{"formula": "a-B2Hf2O7/gallium nitride", "xc": "dielectric-dependent PBE0", "remark": "a learned potential made the glass", "calculated Eg (insulator) [eV]": 7.322}